Simulation summary

Crystal & Symmetry & Case & Theory & Elastic Debye temperature [K] \\
\hline
Lu3CP & Cmcm & - & hybrid DFT (HSE06) & 323.2 \\
TiTaCr intermetallic & Imma & - & DFT (r2SCAN) & 335.8 \\
Au$_{2}$GaGe$_{2}$ (gold gallium germanide) & Cmc2$_{1}$ & - & DFT (PBEsol) & 178.9 \\
Li$_{2}$CrI$_{4}$ (lithium chromium iodide) & C2/m & - & SevenNet-l3i5 (machine-learned potential) & 139.8 \\
Sn2Ge3C & P3m1 & - & DFT (PBEsol) & 300.2 \\
Co$_{2}$GaGe (cobalt gallium germanide) & Fm$\bar{3}$m & using the Co$_{2}$AlGe cell parameters & DFT (PBEsol) & 396.4 \\
VMnLi$_{4}$P$_{3}$O$_{12}$ & P1 & - & DFT (PBEsol) & 542.5 \\
ordered Cd$_{0.75}$Mg$_{0.25}$S$_{0.25}$Se$_{0.75}$ & P3m1 & - & DFT (PBEsol) & 198.2 \\
Sc2TeS & P4/mmm & - & DFT (r2SCAN) & 341.6 \\
ordered Cs$_{0.5}$K$_{0.5}$SnAs & P3m1 & - & DFT (PBEsol) & 191.6 \\
Mg$_{5}$VO$_{6}$ (magnesium vanadium oxide) & C2/m & - & DFT (r2SCAN) & 896.6 \\
InGeBi & Cm & using the InGeSb cell parameters & DFT (PBEsol) & 179.6 \\